DFT results

Formula & Symmetry & Case & Functional & Remark & Result \\
\hline
PdAuAl4(101) slab & P4/mmm, #123 & film thickness 6.9 Å & r2SCAN+D3(BJ)-ATM+SOC & - & calculated band gap 0.0 eV \\
HfNi2Si2(100) slab & P4/nmm, #129 & film thickness 3.7 Å & HSE06 & doubtful & DOS within ~0.2 eV of EF 0.429 states/eV per atom \\